DFT results

Compound; Space group; Method; Formation energy per atom [eV atom⁻¹]
Ni8Ir2Ga; #12; r2SCAN; -0.1
CeZrF7; #4; r²SCAN+U; -4.2
FeIrZn; #44; r2SCAN; -0.1
SrNiZrS3; #63; r2SCAN; -1.7